Calculated properties

amorphous SiO2 with 4.1 OH/nm², band of the antisymmetric Si-O stretch of O bonded to Mo and Si (one mode per cell) at the reacting site after the step O-H* + (O)2MoCl3* → (O)3MoCl2* + HCl (earlier: MoCl5 binds at O-H and loses Cl as HCl, then the grafted group loses Cl as HCl to another O-H), 1.5 nm² per periodic cell / rev-vdW-DF2 (remark: not checked against measurements; one small patch, and a learned potential made the glass; the product may have lower forms) / infrared intensity (per cell, field normal to the surface): 1.4 km/mol
alpha-Al2O3, substitutional Cr on the Al site, charge +2, spin 1/2, about C1 symmetry, nucleus: O with 3 Al at 1.88 to 2.02 Å and 1 Cr at 1.96 Å, 1.96 Å from the atom with the most spin / HSE / principal ¹⁷O hyperfine value (smallest in size): 0.11 MHz / principal ¹⁷O hyperfine value (middle in size): 7.31 MHz / principal ¹⁷O hyperfine value (largest in size): -9.56 MHz / core-polarization part of the isotropic ¹⁷O hyperfine coupling: -0.40 MHz
second transition state in the aqueous cleavage of the Si-O bond of Si(OH)3-OSi(NH2)3 (a cluster model of silicon oxynitride) by acid hydrolysis with H3O⁺, 3 further explicit waters, etchant at 1 mol/L, associative path; at this point: Si-O breaks / B3LYP-D4/C-PCM / Si-O distance (bond to the leaving group): 2.606 Å / magnitude of the imaginary frequency: 111 cm-1
amorphous indium gallium zinc oxide with an atomic ratio of In:Ga:Zn = 3:2:1, O atom (bonded to 1 In, 2 Ga and 1 Zn; to 2 Ga and 1 Zn without the defect; 3.82 Å from the defect) at an O vacancy (charge +2; the missing O was bonded to 1 In, 2 Ga and 1 Zn; nearest metals Zn at 2.4 Å, Ga at 2.5 Å, In at 2.8 Å, Ga at 2.9 Å and Ga at 3.5 Å) / r²SCAN (remark: not checked against measurements; a learned potential made the glass; without the cell's charged background, about 0.2 eV higher per unit of positive charge; with the core hole its sign may differ) / initial-state O 1s binding-energy shift (relative to its element's mean in the defect-free film): 0.47 eV / initial-state O 1s binding-energy shift (relative to the same atom without the defect): 0.00 eV
Si(100)-(2×1):Cl with one Cl on each dimer atom, etch step (*O)(*Si)(*SiCl)SiCl + Cl(g) → (*O)(*SiCl)SiCl2 + *Si• (Cl• breaking the Si-Si back bond; O inserted in one of its back bonds), 1.18 nm² slab cell / r2SCAN+rVV10 / length of the new Si-Cl bond in the product: 2.04 Å
As2Se3 (C2/m, No. 12), substitutional Be on the As site, 4i Wyckoff site, 6 Se neighbours, mean distance 2.68 Å, chemical potentials set to the elemental phases / HSE (remark: not checked against measurements) / formation energy with Fermi level in mid gap: -1.13 eV / most stable charge with Fermi level in mid gap: -1 e / formation energy with Fermi level at valence band top (charge +1): -1.04 eV / formation energy with Fermi level at valence band top (charge -1): -0.62 eV
gaseous BMe(NMe2), name: (dimethylamido)(methyl)boron / G0W0@ωB97X-D3(BJ)//ωB97X-D3(BJ) (remark: not checked against measurements) / binding energy of occupied level 1 (counted from the highest, with levels of like energy grouped): 7.2 eV / binding energy of occupied level 2 (counted from the highest, with levels of like energy grouped): 9.7 eV / binding energy of occupied level 3 (counted from the highest, with levels of like energy grouped): 12.3 eV / binding energy of occupied level 4 (counted from the highest, with levels of like energy grouped): 12.6 eV / binding energy of occupied level 5 (counted from the highest, with levels of like energy grouped): 13.4 eV / binding energy of occupied level 6 (counted from the highest, with levels of like energy grouped): 13.8 eV
additional ruthenium atom in the amorphous TiSi2O6 matrix, cell average, taking the minimum-energy configuration from each cell / DD-PBE0 on r2SCAN geometries (remark: not checked against measurements; a learned potential made the glass) / transition level above valence band (+3/+2): 2.70 eV / transition level above valence band (0/-1): 5.82 eV